Computed values

Formula; Space group; System; Method; Result; measured
Ti5Mn7; P-3m1; no spin; r²SCAN; "density 6.69 g/cm³; cohesive energy 3.82 eV/atom; states at Fermi level 1.212 per eV per atom"; -
Ta3AsTe3; P63/m, No. 176; -; r²SCAN; "density 9.94 g/cm³; energy above competing phases 28 meV/atom; cohesive energy 5.25 eV/atom; states at Fermi level 0.24 per eV per atom"; -
LiBiS2; R-3m; -; r2SCAN+rVV10; "density 5.49 g/cm³; energy above competing phases -9 meV/atom; cohesive energy 3.45 eV/atom"; -
GdNiIn5; P4/mmm, No. 123; -; r²SCAN; "density 8.35 g/cm³; energy above competing phases 0 meV/atom; cohesive energy 3.34 eV/atom; states at Fermi level 0.43 per eV per atom"; -
ordered Hg0.75Zn0.25S; I-42m, No. 121; -; r2SCAN+rVV10; "density 6.93 g/cm³; energy above competing phases 37 meV/atom; cohesive energy 2.41 eV/atom"; -
Ca2FeN2; C2/m, No. 12; -; r²SCAN; "density 3.49 g/cm³; energy above competing phases -27 meV/atom; cohesive energy 4.58 eV/atom"; -
PbNi2V2O8; I41cd; -; r2SCAN+U; "density 5.83 g/cm³; energy above competing phases -12 meV/atom"; -
ordered Ba2Hf0.875Ti0.125O4; P4/mmm, No. 123; -; PBE0; "density 7.21 g/cm³; energy above competing phases 7 meV/atom"; -
Ta2Te; P-3m1, No. 164; NM calculation; r2SCAN+rVV10; "density 12.25 g/cm³; cohesive energy 6.27 eV/atom; states at Fermi level 0.805 per eV per atom"; -
VCoAl; Cmcm, No. 63; -; GGA-PBEsol; "density 6.38 g/cm³; energy above competing phases -1 meV/atom; states at Fermi level 0.43 per eV per atom"; -
ScHf3N; Pm-3m, No. 221; -; r²SCAN; "density 10.76 g/cm³; energy above competing phases 162 meV/atom; cohesive energy 6.30 eV/atom; states at Fermi level 0.99 per eV per atom"; -
cubic strontium disilicide; -; -; r²SCAN; "density 3.41 g/cm³; energy above competing phases -30 meV/atom; cohesive energy 4.13 eV/atom; states at Fermi level 0.10 per eV per atom"; density = 3.35 g/cm³ (cubic)
Y5AuTe4; I4/m; -; r²SCAN; "density 6.59 g/cm³; energy above competing phases 21 meV/atom; cohesive energy 4.76 eV/atom; states at Fermi level 0.28 per eV per atom"; -
CuGeAsTe; Pca21, No. 29; -; r²SCAN; "density 5.79 g/cm³; energy above competing phases 26 meV/atom; cohesive energy 3.30 eV/atom; states at Fermi level 0.02 per eV per atom"; -
SmNi2Sn2; P4/nmm, No. 129; -; r²SCAN; "density 8.64 g/cm³; energy above competing phases -27 meV/atom; states at Fermi level 0.52 per eV per atom"; -
InAsSe; Pnma, No. 62; -; r2SCAN+rVV10; "density 5.61 g/cm³; energy above competing phases 17 meV/atom; cohesive energy 3.24 eV/atom"; -
wolframite-type MnMoO4; P2/c; -; r²SCAN; "density 5.32 g/cm³; energy above competing phases -58 meV/atom; cohesive energy 5.53 eV/atom"; MnMoO4 (α, C2/m): density = 4.05 g/cm³ (297 K, pycnometry)
Ba2PbUO6; R-3, No. 148; -; r2SCAN+rVV10; "density 7.78 g/cm³; cohesive energy 6.02 eV/atom"; -
Hf2Pt3Zn; P4mm, No. 99; -; r²SCAN; "density 16.36 g/cm³; energy above competing phases 21 meV/atom; cohesive energy 6.25 eV/atom; states at Fermi level 0.30 per eV per atom"; -
SrSnP; P4/nmm; -; r2SCAN+rVV10; "density 4.64 g/cm³; energy above competing phases -23 meV/atom; cohesive energy 3.87 eV/atom; states at Fermi level 0.27 per eV per atom"; -
CsCdP; P4/nmm, No. 129; -; r2SCAN+rVV10; "density 5.27 g/cm³; energy above competing phases -76 meV/atom; cohesive energy 2.38 eV/atom"; -
DyRhO3; Pnma; -; r²SCAN; "density 9.15 g/cm³; energy above competing phases -51 meV/atom"; -
Sn2Te3; Pnma, No. 62; -; r2SCAN+rVV10; "density 6.30 g/cm³; energy above competing phases 43 meV/atom; cohesive energy 3.08 eV/atom; states at Fermi level 0.12 per eV per atom"; -
SmNi2Zn9; I41/amd, No. 141; -; r²SCAN; "density 8.10 g/cm³; energy above competing phases -8 meV/atom; states at Fermi level 0.57 per eV per atom"; -
Y4TlInSe2; P-6m2; -; r²SCAN; "density 6.43 g/cm³; energy above competing phases 53 meV/atom; cohesive energy 4.50 eV/atom; states at Fermi level 0.58 per eV per atom"; -
Au2Bi; Fd-3m, No. 227; -; r2SCAN+rVV10; "density 15.73 g/cm³; energy above competing phases 13 meV/atom; cohesive energy 3.33 eV/atom; states at Fermi level 0.21 per eV per atom"; density = 15.5 g/cm³ (maldonite, natural mineral)
ordered GeTe0.2Se0.8; R3m, No. 160; -; r2SCAN+rVV10; "density 5.64 g/cm³; energy above competing phases 57 meV/atom; cohesive energy 3.51 eV/atom"; -
BaSrAg3; Cmcm, No. 63; -; r²SCAN; "density 5.95 g/cm³; energy above competing phases 7 meV/atom; cohesive energy 2.77 eV/atom; states at Fermi level 0.47 per eV per atom"; -
Ca2NdNbO6; P21/c; -; r²SCAN; "density 5.01 g/cm³; energy above competing phases 54 meV/atom"; -
Ba4H6O; P63mc, No. 186; -; r²SCAN; "density 4.09 g/cm³; energy above competing phases 20 meV/atom; cohesive energy 3.27 eV/atom"; -
ordered PbTe0.5S0.5; R-3m, No. 166; -; r2SCAN+rVV10; "density 7.95 g/cm³; energy above competing phases 23 meV/atom; cohesive energy 3.50 eV/atom"; -
Na8Si7O18; R-3m; -; r2SCAN+rVV10; "density 3.04 g/cm³; energy above competing phases 18 meV/atom; cohesive energy 5.56 eV/atom"; -